Computed values

r2SCAN+U shifted to the HSE06 gap predicts that BaSrNi2O6 (P-6m2) has an index of refraction at 589 nm for light polarized perpendicular to the c-axis of 2.43 and a nc(589 nm) of 2.75.